DFT results

When SnRuMg (Pmmm) is calculated with DFT (PBEsol), the isotropic aggregate VS is 2.858 km/s and the elastic-constant Debye temperature TD is 347.9 K.
When Al3Cu2CoCa3Sr3 (Cm) is calculated with SevenNet-0 (machine-learned potential), the isotropic aggregate VS is 1.654 km/s and the elastic-constant Debye temperature TD is 176.3 K.
When Bi4InTl3Ba4 (Cm) is calculated with DFT (PBEsol), the isotropic aggregate VS is 1.412 km/s and the elastic-constant Debye temperature TD is 138.5 K.
We ran DFT (PBEsol) on Zn2MgSe3 (Pmn2_1) and found that its isotropic aggregate VS is 2.225 km/s and its elastic-constant Debye temperature TD is 259.1 K.